First-principles data

Task: estimate the r2SCAN + T-matrix and Boltzmann transport result for Ge substituting for Ga in monoclinic Ga2O3 (tetrahedrally coordinated Ga site, charge state +1, free-carrier scattering neglected, defect concentration 1 × 10²⁰ cm⁻³, directionally averaged) (remark: this method missed its lab check on dopants that give free carriers).
Answer: κL (300 K, defect mass perturbation only) 18.7 W/mK